Calculated properties

Ca3PbO5 (space group P-43m) by r2SCAN+rVV10 → energy of formation -2.3 eV per atom
YScAg3 (space group Cmcm) by PET-MAD-S 1.6 (machine-learned potential) → energy of formation -0.3 eV per atom
orthorhombic ordered Sr₂Al₀.₅Ga₁.₅O₅ (space group Fmm2) by r2SCAN+rVV10 → energy of formation -2.8 eV per atom
monoclinic TiSnSe₂Te₂ (space group P2/m) by optB88-vdW → energy of formation -0.5 eV per atom